Within r²SCAN, CaTe<sub>2</sub>O<sub>7</sub> in P3<sub>1</sub>21, trigonal is found to have a modulus of rigidity (G) of 77 GPa and a Young's modulus E of 187 GPa. Within r²SCAN, Na<sub>26</sub>ScNb<sub>7</sub>O<sub>32</sub> in P1, triclinic is found to have a modulus of rigidity (G) of 41 GPa and a Young's modulus E of 104 GPa.